Calculated properties

ωB97X-D3(BJ) gives gaseous SnCl3Br⁺ (doublet, cation of: bromotrichlorotin) a largest chlorine–tin–chlorine bond angle of 120 °.